Calculations on the recoil ejection of S from the surface of initially clean Cu(111) with 6.1 S atoms added per nm² (outermost surface S, 3-fold coordinated to Cu, one run after a 4.769 eV kick straight out along the normal, lateral cell area 0.66 nm², 0 K) with r²SCAN molecular dynamics yield a magnetic moment from the spin density inside the S's atomic spheres at a simulation time of 10.08 fs of 0.00 μB, a magnetic moment from the spin density inside the S's atomic spheres at a simulation time of 23.26 fs of 0.51 μB, a magnetic moment from the spin density inside the S's atomic spheres at a simulation time of 42.09 fs of 0.88 μB, a magnetic moment from the spin density inside the S's atomic spheres at a simulation time of 67.07 fs of 1.04 μB and a magnetic moment from the spin density inside the S's atomic spheres at a simulation time of 101.04 fs of 1.09 μB.